Mo2SbTe3 [P-3m1]; vdW-DF2; calculated band gap: 0.0 eV
Co4NbTi [F-43m, no. 216]; DFT-PBEsol; net moment: 0.2 μB per atom
GaCuBeTe3 [Cc, no. 9]; DFT (LDA) (remark: doubtful: it includes the strain energy of another functional's geometry); energy of formation: -0.3 eV per atom
VRb3SeTe3 [R3m, no. 160]; PET-OMat-S (machine-learned potential); shear modulus (Hill average): 7.32 GPa; Young's modulus (Hill average): 18.20 GPa; elastic constant C11: 19.88 GPa; elastic constant C12: 5.56 GPa; elastic constant C13: 8.12 GPa; elastic constant C33: 23.94 GPa